Computed values

WC gives BaCaAuGa [R3m, No. 160] (with the lattice vectors of BaCaIrGa) a DOS near E_F (about ±0.2 eV) of 0.844 states/eV per atom.
r²SCAN+D3(BJ) gives Ti₂Al [Cmcm, No. 63] a DOS near E_F (about ±0.2 eV) of 0.883 states/eV per atom.
DFT (LDA) predicts that LaSc₂Cu [P4mm, No. 99] has a DOS near E_F (about ±0.2 eV) of 1.641 states/eV per atom, an average Fermi velocity of 2.098 10⁵ m/s, a Hill shear modulus of 22.02 GPa, a VRH Young's modulus of 58.75 GPa, a stiffness matrix element C11 of 90.78 GPa and a stiffness matrix element C12 of 36.93 GPa.
DFT (LDA) predicts that ZrAlSe [P4/nmm, No. 129] has a DOS near E_F (about ±0.2 eV) of 0.493 states/eV per atom.
optB88-vdW gives Ca2LuS3 [P-3m1] a DOS near E_F (about ±0.2 eV) of 0.215 states/eV per atom.
DFT (LDA) predicts that HfCuAl5 [P4/mmm] has a DOS near E_F (about ±0.2 eV) of 0.434 states/eV per atom.
DFT-PBEsol predicts that Hf₃AgGa₂ [P4/mmm, No. 123] has a DOS near E_F (about ±0.2 eV) of 0.685 states/eV per atom, a Hill shear modulus of 56.01 GPa, a VRH Young's modulus of 146.0 GPa, a stiffness matrix element C11 of 178.7 GPa, a stiffness matrix element C12 of 93.47 GPa and a stiffness matrix element C13 of 94.01 GPa.
HISS gives Mo₂AuC [P6₃/mmc, No. 194] (with the lattice vectors of Nb₂AuC) a DOS near E_F (about ±0.2 eV) of 0.490 states/eV per atom.
LAK predicts that La₂OCl [R3̄m, No. 166] has a DOS near E_F (about ±0.2 eV) of 0.703 states/eV per atom and an average Fermi velocity of 3.544 10⁵ m/s.
DFT-r2SCAN gives Ti₂RuSi₂ [Immm, No. 71] (ε_biax = -0.8% in the (001) plane) a DOS near E_F (about ±0.2 eV) of 0.595 states/eV per atom, an energy relative to the unstrained structure of 2.763 meV atom⁻¹ and a mean biaxial stress (tension positive) of -3.885 GPa.
DFT (LDA) gives CeZrPd2Sb2 [P-3m1] (remark: not the ground state) a DOS near E_F (about ±0.2 eV) of 2.146 states/eV per atom, a spin polarization near the Fermi level of 64.42 % and a maximum site-projected spin moment of 0.427 Bohr magnetons.
HSE06+D3(BJ) predicts that Sn₂TaSe₄Te₂ [C2/m, No. 12] has a DOS near E_F (about ±0.2 eV) of 0.204 states/eV per atom.
DFT-HSE06 gives Zr3BN [R-3] (on the lattice of Zr3CN) a DOS near E_F (about ±0.2 eV) of 0.470 states/eV per atom.
r²SCAN+SOC predicts that Mg₆Pd₂Zn [P3̄m1, No. 164] has a DOS near E_F (about ±0.2 eV) of 0.281 states/eV per atom.
HISS predicts that PdNiSi₂ [P4/mmm, No. 123] has a DOS near E_F (about ±0.2 eV) of 0.251 states/eV per atom and an average Fermi velocity of 8.130 10⁵ m/s.
DFT (LDA) predicts that Cr₂SiMoC₄ [P3m1, No. 156] (with the lattice vectors of Ti₂SiMoC₄) has a DOS near E_F (about ±0.2 eV) of 0.523 states/eV per atom, a spin polarization near the Fermi level of 57.01 % and a maximum site-projected spin moment of 2.272 Bohr magnetons.
HSE12s gives SrIrGe2 [R-3m] (+1.5% biaxial strain in the (0001) plane) a DOS near E_F (about ±0.2 eV) of 0.568 states/eV per atom, an average Fermi velocity of 4.449 10⁵ m/s, an energy relative to the unstrained structure of 6.856 meV atom⁻¹ and a mean biaxial stress (tension positive) of 3.178 GPa.
DFT (LDA) gives La2AlSi2 [Immm] (on the lattice of La2InSi2) a DOS near E_F (about ±0.2 eV) of 0.745 states/eV per atom.
AM05 gives Au₃AgNi₂ [P4/mmm, No. 123] a DOS near E_F (about ±0.2 eV) of 1.115 states/eV per atom, a spin polarization near the Fermi level of -31.54 % and a maximum site-projected spin moment of 0.153 Bohr magnetons.
v2-sregTM gives B2 rhodium aluminide [Pm3̄m, No. 221] (-2% uniaxial strain parallel to [110]) a DOS near E_F (about ±0.2 eV) of 0.291 states/eV per atom and an average Fermi velocity of 5.363 10⁵ m/s.
r²SCAN+D3(BJ) predicts that KSrMg₄ [F4̄3m, No. 216] (remark: doubtful) has a DOS near E_F (about ±0.2 eV) of 0.717 states/eV per atom.
DFT-PBEsol gives LaPd₂Al [R3̄m, No. 166] a DOS near E_F (about ±0.2 eV) of 0.544 states/eV per atom and an average Fermi velocity of 5.263 10⁵ m/s.
rMS-RPBEl predicts that IrCu₃ [Pmm2, No. 25] has a DOS near E_F (about ±0.2 eV) of 0.675 states/eV per atom.
DFT (LDA) predicts that SrFeCoSi₂ [I4̄m2, No. 119] (ε_biax = +0.75% in the (001) plane) has a DOS near E_F (about ±0.2 eV) of 0.575 states/eV per atom.
r²SCAN+SOC gives cubic BaFeO₃ (external pressure of 3 GPa) a DOS near E_F (about ±0.2 eV) of 0.145 states/eV per atom, a maximum site-projected spin moment of 3.430 Bohr magnetons and a largest magnitude of the atomic orbital moment μ_L of 0.015 Bohr magnetons.
DFT-r2SCAN predicts that delafossite PdCoO₂ has a DOS near E_F (about ±0.2 eV) of 0.131 states/eV per atom.
DFT-r2SCAN predicts that Ti2ZrAl6 [P6/mmm] has a DOS near E_F (about ±0.2 eV) of 0.665 states/eV per atom.
DFT (LDA) gives Ta4WTi [P4/mmm] a DOS near E_F (about ±0.2 eV) of 1.467 states/eV per atom.
WC gives TiCoAl [I4mm, No. 107] (-1% uniaxial strain parallel to [001]) a DOS near E_F (about ±0.2 eV) of 0.967 states/eV per atom and an average Fermi velocity of 2.210 10⁵ m/s.
DFT-r2SCAN predicts that ordered W₀.₅Mo₀.₅Rh₃ [P6̄m2, No. 187] has a DOS near E_F (about ±0.2 eV) of 0.770 states/eV per atom.
DFT-PBEsol gives lead(IV) oxide (PbO₂) [Fm3̄m, No. 225] a DOS near E_F (about ±0.2 eV) of 0.280 states/eV per atom, an average Fermi velocity of 2.144 10⁵ m/s and a relative total energy (Pnnm phase taken as zero) of 81.86 meV atom⁻¹.
r²SCAN+SOC predicts that Y2Pt3Si [R-3m] (on the lattice of Y2Rh3Si) has a DOS near E_F (about ±0.2 eV) of 0.407 states/eV per atom.